Simulation summary

- strontium zinc oxide (SrZnO2) (P3121): hybrid DFT (HSE06) modulus of rigidity (Hill average) 34.31 GPa, Young's modulus (Voigt–Reuss–Hill average) 92.40 GPa, second-order elastic constant C11 153.7 GPa, second-order elastic constant C12 90.94 GPa, second-order elastic constant C13 70.63 GPa, second-order elastic constant C33 136.3 GPa
- NbCo4Ni (F-43m), neutral vacant Nb site, 24 atoms per supercell, pure elements as reference: DFT-PBEsol formation energy E_f 4.72 eV
- Sr2CuCrO3S (P4/nmm): r²SCAN+rVV10 highest spin moment of any atom 2.432 Bohr magnetons
- PbHfO3 (C2/m), (110) surface, 11.2 Å film: rev-vdW-DF2 IP 5.11 eV
- Fr3K2AgSb2 (R-3m), neutral Sb-on-Ag antisite, supercell of 32 atoms: hybrid DFT (HSE06) (remark: doubtful) computed widest gap in the density of states around EF 0.346 eV, computed HOMO-LUMO gap 0.346 eV
- Ca2SnTe3 (C2/m), substitutional Pb impurity at the Sn site, 1 in every 5 substituted: DFT (r2SCAN) unit-cell edge length a 7.831 angstrom, lattice constant b 13.64 angstrom, c lattice constant 4.527 angstrom, mean distance between the dopant and its 6 nearest neighbours 3.249 angstrom, per-atom volume change ΔV/V0 0.469 %
- IrPt2Al3 (Fmmm): rev-vdW-DF2 density of electronic states g(E) within roughly 0.4 eV on either side of the Fermi level 0.221 states/eV per atom
- Ba2Pb2Ta3NbO12 (I4mm): BEEF-vdW (remark: doubtful: it includes the strain energy of another functional's geometry) formation enthalpy -2.50 eV per atom
- Ba3InSb2O9 (P-3m1): PBEsol+D3(BJ) density of electronic states g(E) within roughly 0.4 eV on either side of the Fermi level 0.056 states/eV per atom
- Cd3Zn5S5Se3 (Cm), substitutional Br impurity at the Se site (next to 2 Cd and 2 Zn), 1 in every 6 substituted: hybrid DFT (HSE06) computed widest gap in the density of states around EF 1.923 eV, computed HOMO-LUMO gap 0.000 eV
- K2NiF4-type dicalcium silicate (I4/mmm): DFT (LDA) computed widest gap in the density of states around EF 4.187 eV, computed HOMO-LUMO gap 4.187 eV
- Y3AlN (Pm-3m), substitutional In impurity at the Al site, 1 in every 8 substituted: DFT-PBEsol substitutional energy -0.55 eV